## Co<sub>3</sub>Sb<sub>4</sub>O<sub>6</sub>F<sub>6</sub> [#146]
r2SCAN+rVV10 results
¹²¹Sb Mössbauer quadrupole coupling: 17.39 mm/s

## Sr3Fe3SbSi2O14 [P321]
r2SCAN+rVV10 results
¹²¹Sb Mössbauer quadrupole coupling: 1.31 mm/s

## Li<sub>4</sub>Co<sub>3</sub>Ti<sub>3</sub>Sb<sub>2</sub>O<sub>16</sub> [#8]
r2SCAN+rVV10 results
¹²¹Sb Mössbauer quadrupole coupling: 2.10 mm/s